amorphous InGaZnO4, O atom (bonded to 3 Ga at 1.78 to 1.92 Å), defect-free, quenched sample 3 by r2SCAN (remark: such values missed their lab check; a learned potential made the glass) => NQCC C_Q for ¹⁷O 5.02 MHz, asymmetry parameter η of the electric field gradient tensor 0.29
abstraction reaction Ni(dmap)2(g) + H(g) → Ni(CH₃N(CH₂)CH₂CH(CH₃)O)(dmap)(g) + H₂(g), dmap: 1-dimethylamino-2-propoxide by ωB97X-D3(BJ) => newly formed H–H bond length in the second product 0.76 angstrom, order of the new H–H bond in the second reaction product from Mayer analysis 1.00
reaction TiNI* + H* → TiN* + HI* on N/Ti-terminated TiN(100) by RPBE//rev-vdW-DF2 (remark: no saddle, and the path may rise further; the top lies below the separated reactants or products) => maximum energy along the proposed reaction path, relative to the separately adsorbed reactants 2.18 eV
otherwise H-covered GaN(0001), with one Si atom in the nearest like top site that isn't bonded to the site, reaction CH3* + H* → CH4(g) (recombinative desorption) at two neighbouring top atoms (Ga-CH3 and Ga-H), H on three top atoms in four, 1.05 nm² cell by r2SCAN+rVV10 => transition-state interatomic distance of the C–H bond made in the reaction 1.34 angstrom, R(Ga-C) in the transition-state geometry, bond broken 2.19 angstrom, R(Ga-H) in the transition-state geometry, bond broken 1.96 angstrom, ν_i(TS), lower bound 1048 cm-1
NbSi₂ (P6₂22), Ni atom occupying a Nb lattice site (NiNb) by LAK + defect scattering theory (remark: not checked against measurements) => direction-averaged residual resistivity per atomic percent in the dilute limit 89.7 μΩ cm per at.%
AlN(10-10), with one F on each top Al and one H on each top N, after replacing 4.3 N per nm² by 3 F each, removal of one surface atom as AlF3(g), 0.93 nm² supercell by r2SCAN+rVV10 (remark: not checked against measurements; a rebuilt layer, which a real surface needn't reach; an upper bound) => E_removal (easiest site found, any ligands from the surface) 3.28 eV
splitting of CCHOH* into co-products CHC* and OH* on the (0001) face of ruthenium by optB88-vdW//rev-vdW-DF2 (remark: not checked against measurements) => reaction energy for separately adsorbed reactants and products -0.47 eV
CH₃ on Si-terminated MnP-type RhSi(011), axes b < a < c by rev-vdW-DF2 (remark: this method missed its lab check on binding energies) => ΔG of adsorption at 200 °C and a pressure of 10 Pa, harmonic adsorbate model -1.42 eV, ΔG of adsorption at 300 °C and a pressure of 10 Pa, harmonic adsorbate model -1.19 eV, ΔG of adsorption at 400 °C and a pressure of 10 Pa, harmonic adsorbate model -0.96 eV